DFT results

amorphous mixed oxide of indium, gallium and zinc in the atomic proportions 3:2:1, O atom (neighbours Ga at 1.95 Å (which has 4 O), Ga at 1.98 Å (4 O), Zn at 2.00 Å (4 O), In at 2.06 Å (4 O); 2.88 Å from the defect) at an O vacancy holding one H (charge +1; as H on metal; the missing O was bonded to 2 In, 1 Ga and 1 Zn; nearest metals Ga at 1.9 Å, Zn at 2.5 Å, In at 2.7 Å, In at 3.1 Å and In at 3.6 Å) / r²SCAN (remark: not checked against measurements; a learned potential made the glass; without the cell's charged background, about 0.2 eV higher per unit of positive charge; with the core hole its sign may differ) / ΔE$_B$(O 1s, initial state) with respect to the pristine-film O average 1.51 eV / initial-state chemical shift of the O 1s XPS binding energy from the same atom's defect-free value 0.39 eV
the gas-phase protolysis TaF5 + CH3OH → Ta(CH3O)F4 + HF / ωB97M-V//ωB97X-D3(BJ) / Eckart tunneling correction factor for the highest transition state at 100 °C 1 / Eckart tunneling correction factor for the highest transition state at 200 °C 1 / Eckart tunneling correction factor for the highest transition state at 300 °C 1 / Eckart tunneling correction factor for the highest transition state at 400 °C 1
(Zn, Hf)-codoped w-GaN with Zn on 4.17% and Hf on 4.17% of cation sites, stress-free, one quasi-random Ga44Zn2Hf2N48 cell / r²SCAN+rVV10 / mean q$_B$(Ga) 1.67 e / mean q$_B$(Zn) 1.11 e / mean q$_B$(Hf) 2.34 e / mean q$_B$(N) -1.67 e
low-density amorphous structure of InGaZnO$_4$ at 5.24 grams per cubic centimetre, In atom (bonded to 4 O; 3.29 Å from the defect) at interstitial H (charge -1; as H on metal; nearest metals Zn at 1.6 Å, Zn at 2.6 Å, Ga at 2.7 Å, Zn at 3.1 Å and In at 3.1 Å) / HSE06 on r²SCAN geometries (remark: such values missed their lab check, which had only other elements; a learned potential made the glass; usually not the lowest form at this charge) / QCC C_Q for In-115 364 MHz
antimony interstitial in amorphous Ta$_{36}$Si$_{14}$N$_{50}$, relaxed from the largest voids, mean over sites / RPBE on r²SCAN geometries (remark: the same calculation in r2SCAN missed its lab check; a learned potential made the glass; the glass settled further at some sites; other atoms move most in some hops; single hops understate the barrier to diffusion) / minimum single-hop barrier 1.68 eV / dissolution energy at the saddle point of the lowest-barrier hop, relative to bulk Sb 3.96 eV
*CH$_3$NC(CH$_3$)NC + *O → *CH$_2$NC(CH$_3$)NC + *OH on Rh(111) / RPBE//rev-vdW-DF2 / E$_a$ relative to separately adsorbed reactants 1.47 eV
H$_2$O on O/Mo(110) at an O precoverage of 10.7 atoms/nm², 1.12 nm² cell / optB88-vdW//rev-vdW-DF2 (remark: the same calculation in rev-vdW-DF2 missed its lab check on clean surfaces; the layer rearranges into a lower form than its reference) / adsorbate binding energy (negative = attractive) -0.82 eV / change in adsorbate binding energy from the clean surface (positive = weakened, negative = strengthened) -0.13 eV
amorphous SiO2 with 4.1 OH per nm², C atom (in C4H12NSi; bonded to 2 H, N and C; one of 2 alike) of the adsorbed product of the step O-H* + SiH2(NEt2)2 → O-SiH2(NEt2)* + HNEt2, coverage 0.69 per nm² / r²SCAN on r²SCAN+rVV10 geometries (remark: one small patch, and a learned potential made the glass; the surface is metastable, as it has a lower form; the product may have lower forms) / C Bader charge (ground state) 0.36 e / Bader charge on core-ionised C, counting the hole's positive charge -0.76 e / ΔN$_{Bader}$ of the adsorbate (core-hole state minus ground state, overestimates charge transfer) 0.08 / difference between the highest and lowest initial-state C 1s shifts of like atoms 0.21 eV
the reaction WF6(g) + 3/2 SiH2Cl2(g) → W(s) + 3/2 SiF4(g) + 3 HCl(g) / RPBE//rev-vdW-DF2 (remark: this method missed its lab check, putting depositions too far uphill) / ΔE$_{elec}$ of reaction -2.33 eV / Gibbs free energy change at 200 °C for gaseous reactants and products each at 1 bar -3.50 eV / Gibbs free energy change at 300 °C for gaseous reactants and products each at 1 bar -3.73 eV / Gibbs free energy change at 400 °C for gaseous reactants and products each at 1 bar -3.96 eV
amorphous Ga-Zn oxide (Ga:Zn = 2:1), Zn atom (bonded to 4 O at 1.90 to 2.08 Å), defect-free, quenched sample 1 / LAK on r²SCAN geometries (remark: such values missed their lab check; a learned potential made the glass) / ⁶⁷Zn quadrupole coupling constant (C_Q) -16.1 MHz
Si–N bond scission by aqueous HF in the presence of H$_3$O⁺ for the SiH(NH$_2$)$_2$–NHSiH$_3$ cluster model of H-rich SiN_x or polysilazane, 3 further explicit waters, etchant at 1 mol/L, its parts already together, associative path / ωB97M-V/C-PCM//B3LYP-D4 (remark: this method missed its lab check) / ΔG of the reactant complex vs. separated reactants (25 °C) -36.0 kJ/mol / relative Gibbs free energy of TS1 (Si-F bond forming and 4 H transfers, 25 °C, separated reactants set to zero) -22.5 kJ/mol / G(first intermediate, adduct) − G(separated reactants) at 25 °C -114.5 kJ/mol / ΔG$_{TS2}$ relative to the free reactants (Si-O bond forming, T = 25 °C) -101.4 kJ/mol / relative Gibbs energy of the adduct INT2 (25 °C, separated reactants as zero) -107.4 kJ/mol / free energy of the third transition state (3 hydrogen transfers) relative to the isolated reactants at 25 °C -81.0 kJ/mol
F-terminated Si(100)-(2×1) (one F per dimer atom), Hf atom (in Cl3Hf; bonded to 3 Cl, and to 3 F of the surface) of reacted HfCl4 (split into Cl3FHf (with F from the slab, on F) and Cl (on Si)), coverage 0.85 per nm² / r²SCAN on r²SCAN+rVV10 geometries (remark: other products may be lower) / Hf Bader charge (ground state) 2.46 e / Bader charge on core-ionised Hf, counting the hole's positive charge 2.52 e / ΔN$_{Bader}$ of the adsorbate (core-hole state minus ground state, overestimates charge transfer) 0.25
gas-phase protolysis CoCp2 + HI → CoCpI + CpH / ωB97X-D3(BJ) / activation entropy at 298 K and 1 bar (from separated reactants, quartet path) -124.3 J/(mol K) / zero-point contribution to the activation enthalpy (from separated reactants, quartet path) 1.2 kJ/mol
otherwise hydrogen-covered germanium (110) surface, reaction SiH3* → SiH* + H2(g) (elimination from an adsorbed fragment; the group's H leaves with one of its own H atoms) at two bonded surface atoms (Ge-SiH3 and Ge-H), 1.36 nm² cell / ωB97M-V//r²SCAN+rVV10 with a CCSD(T) cluster correction (remark: not checked against measurements; the saddle covers only part of the step) / ΔE‡ 2.34 eV / backward barrier from the adsorbed products 0.18 eV
SiCl$_2$F$_2$* → SiClF$_2$* + Cl* on the Si-terminated TaSi$_2$(10$\bar{1}$2) surface / r²SCAN+rVV10//rev-vdW-DF2 (remark: the same calculation in rev-vdW-DF2 missed its lab check) / transition-state energy relative to the adsorbed reactant 0.71 eV / transition-state level on the energy profile, with the gas-phase reactant as zero 0.36 eV
(001)-oriented freestanding β-Ga$_2$O$_3$ (C2/m) film 6 cation layers thick, indexed on a 12.2 × 3.0 × 5.8 Å cell, 2×1 cell, with 2 HCl taken up on each face per 37 Å² cell / one-shot HSE06 on r²SCAN+rVV10 orbitals and geometries (remark: not checked against measurements; sensitive to the arrangement of H; the k-mesh can miss a band edge) / EA (bulk band edge, mean of both faces) 4.84 eV
bare monoclinic ZrO2(-111), ordered monolayer of the thiol C4H10S (R-SH → RS* + H*, R = butyl, H* on a surface anion), 2.25 molecules per nm², 1 per cell / rev-vdW-DF2 (remark: this kind of calculation missed its lab check) / SAM thickness (uncoated surface's top atom to molecules' top atom, H atoms excluded) 2.9 Å
the reaction SiFI* → SiI* + F* on Ru/Si-terminated CsCl-type RuSi(110) / r²SCAN+rVV10//rev-vdW-DF2 (remark: the same calculation in rev-vdW-DF2 missed its lab check) / transition-state energy relative to the adsorbed reactant 0.83 eV
Mn at the Σ5 (210)[001] symmetric tilt grain boundary in fcc Cu, substituting for Cu, 7.0 solute atoms per nm² / GGA-PBEsol / local magnetic moment on the Mn solute 3.80 μB
reaction (MeCp)* → cyclo[C(CH2)CHCHCHCH]* + H* on Ir(111) / rev-vdW-DF2 / C-H separation at the saddle point for the dissociating bond 1.38 Å / imaginary frequency of the transition state (magnitude, rigid slab) 611 cm-1 / total net Bader charge of the adsorbed species in the TS geometry -0.03 e / zero-point energy correction to the forward activation energy -0.14 eV
amorphous In-Ga-Zn oxide (In:Ga:Zn = 2:1:1), O atom (bonded to 1 In and 2 Ga; 3.08 Å from the defect) at an O vacancy (charge 0; the missing O was bonded to 2 In and 2 Zn; nearest metals In at 1.3 Å, In at 1.8 Å, Zn at 2.3 Å, Zn at 2.7 Å and Ga at 3.5 Å) / r²SCAN (remark: not checked against measurements; a learned potential made the glass; includes a lasting rearrangement of the glass; with the core hole its sign may differ) / ΔE$_B$(O 1s, initial state) with respect to the pristine-film O average -0.16 eV / initial-state chemical shift of the O 1s XPS binding energy from the same atom's defect-free value -0.12 eV
dissociation of adsorbed CHOH into adsorbed HCO and H on the Co/Si-terminated CoSi$_2$(110) surface / harmonic transition-state theory on optB88-vdW//rev-vdW-DF2 (remark: the same calculation in rev-vdW-DF2 missed its lab check on barriers) / log10 of the forward rate coefficient in s⁻¹ at 200 °C 7.8 / log10 of the forward rate coefficient in s⁻¹ at 300 °C 8.6 / log10 of the forward rate coefficient in s⁻¹ at 400 °C 9.2 / log10 of the site-normalized backward rate constant in s⁻¹ at unit coverages, 300 °C 4.6
the gas-phase dissociative ionization e⁻ + GaF3(OMe2) → GaF2(OMe2)⁺ + F + 2 e⁻ / r²SCAN-D4//ωB97X-D3(BJ) (remark: not checked against measurements) / 0 K thermochemical threshold energy 12.65 eV
β-Si3N4 (P63/m), P on Si's site next to interstitial H, net spin 1 μB at charge -1 and 0 μB at charge -2 / r²SCAN (remark: it has rearranged away from the named sites; one charge is never the lowest (negative U); such values missed their lab check) / E$_{rel}$ (q = -1, from the q = -2 geometry) 1.24 eV / Huang–Rhys S of the final charge state -1 after a vertical transition at the geometry of charge state -2 25 / effective vibrational quantum ħΩ at charge -1 along the generalized coordinate Q between charge states -1 and -2 44 meV / E$_{rel}$ (q = -2, from the q = -1 geometry) 1.20 eV / Huang–Rhys S of the final charge state -2 after a vertical transition at the geometry of charge state -1 21 / effective vibrational quantum ħΩ at charge -2 along the generalized coordinate Q between charge states -1 and -2 52 meV